Calculated properties

tetragonal (P42/nmc) HfO2:Sc with Sc at a cation-site fraction of 6.25% and compensating V_O at an O-site fraction of 1.56%, fully relaxed, single Hf30Sc2O63 SQS by r²SCAN (remark: not checked against measurements; the tetragonal cell is distorted, and is tetragonal only on average) => smallest pseudocubic lattice constant 5.064 angstrom, intermediate axis length of the pseudocubic unit cell 5.093 angstrom, max(a_pc, b_pc, c_pc) 5.183 angstrom
MoO2I2 (g) + 2 SiH4 (g) = Mo (s) + 2 SiO (g) + 3 H2 (g) + 2 HI (g) by ωB97M-V with measured sublimation enthalpies (remark: this method missed its lab check) => enthalpy change of the reaction at 298 K 1.31 eV
α-cristobalite SiO2(101) with 4.9 single silanols per nm², reaction O-HfCl2(OH)* + H2O → O-HfCl(OH)2* + HCl (co-reactant's ligand exchange; following O-H* + HfCl4 → O-HfCl3* + HCl and then O-HfCl3* + H2O → O-HfCl2(OH)* + HCl; the grafted Hf is bonded to one O and one OH of the surface), 1.63 nm² cell by transition-state theory on HSE06-D3(BJ)//r²SCAN+rVV10 (remark: r2SCAN+rVV10 missed its lab check on barriers; the products lie above the transition state) => log10(k/s⁻¹) from the adsorbed state at 300 °C 5.7, log10(k/s⁻¹) from the adsorbed state at 400 °C 7.0
zinc-blende GeSi in F-43m, Ca on Si's site, with the pure elements as reservoirs by HSE (remark: not checked against measurements) => defect formation enthalpy with the Fermi energy at midgap 2.55 eV, most stable charge state with the Fermi level at midgap -1 e, formation energy E_f of the defect with charge -1 for a Fermi level at the top of the valence band 3.10 eV, formation energy E_f of the defect with charge -2 for a Fermi level at the top of the valence band 3.71 eV